* CdHg3Te4 in P-43m: PET-MAD-S 1.6 (machine-learned potential) θ_D from the mean sound velocity 114.8 K
* ordered InSb0.75As0.25 in P-43m: PBE (remark: doubtful: the k-mesh, or the interpolation on it, may be too coarse) θ_D from the mean sound velocity 168.8 K
* ordered ZrSn0.5Ge0.5O4 in I-42m: r2SCAN θ_D from the mean sound velocity 517.6 K
* ordered InSb0.25As0.75 in P-43m: optB88-vdW (remark: doubtful: the k-mesh, or the interpolation on it, may be too coarse) θ_D from the mean sound velocity 188.0 K
* ordered Zr0.25Ti0.75O2 in C222: rigid-ion Morse (force field) θ_D from the mean sound velocity 548.0 K
* VSnH in P-6m2: PBEsol θ_D from the mean sound velocity 435.6 K
* Cs8BaPbBr12 in R-3: PET-OMat-S (machine-learned potential) θ_D from the mean sound velocity 102.6 K
* TiSiN2O in Cc: PBEsol θ_D from the mean sound velocity 546.4 K
* YScAl2O6 in R3: MACE-MPA-0+D3(BJ) (machine-learned potential) θ_D from the mean sound velocity 671.7 K
* ordered Al0.5In0.5N in P-4m2: PBEsol θ_D from the mean sound velocity 536.0 K
* TiGeSi2N4O2 in P1: SevenNet-0 (machine-learned potential) θ_D from the mean sound velocity 574.4 K
* ScAlO3 in R3c: PBEsol θ_D from the mean sound velocity 786.7 K
* ThSc3 in Pm-3m: PBEsol θ_D from the mean sound velocity 259.1 K
* ordered Mg0.5Zn0.5GeO3 in R3: PBEsol θ_D from the mean sound velocity 590.0 K
* Hf3Rh3SiGe2 in P-6: PET-MAD-S 1.6 (machine-learned potential) θ_D from the mean sound velocity 349.4 K
* Zr2HO3 in Pn-3m: MACE-MPA-0 (machine-learned potential) θ_D from the mean sound velocity 530.2 K